Crystal & Case & Theory & Remark & ⁶⁹Ga isotropic hyperfine coupling [MHz] & b(⁶⁹Ga) (axial hf term, A∥ = a + 2b) [MHz] \\
\hline
gallium mononitride & K substitutional on Ga, charge +1, spin 3/2, about Cs symmetry, nucleus: Ga with 4 N at 1.93 to 1.95 Å, 1.95 Å from the atom with the most spin & DFT-HSE06 & a state with opposed spins is lower; the ground state is unsure; the isotropic part lacks core polarization & -29.7 & -0.36 \\